DFT results

Q: What does r²SCAN give for IrNiMoSi$_{2}$ (#11)?
A: The E$_{form}$ is -0.54 eV/atom.

Task: estimate the HSE result for Ga$_{5}$Gd$_{3}$O$_{12}$ (#164).
Answer: computed band gap E$_{g}$ 3.28 eV
As measured, Ga5Gd3O12 (garnet, Ia-3d) has a band gap of 5.7 eV (298 K).